At the r²SCAN+rVV10//rev-vdW-DF2 level, cyclo[C(C(CH$_2$)(CH$_3$))CHCHC(CH$_3$)CHCH] adsorbate on the (0001) surface of ruthenium (remark: the same calculation in rev-vdW-DF2 missed its lab check on binding energies) shows a harmonic free energy of adsorption at 10 Pa (200 °C) of -3.07 eV, a harmonic free energy of adsorption at 10 Pa (300 °C) of -2.73 eV and a harmonic free energy of adsorption at 10 Pa (400 °C) of -2.40 eV.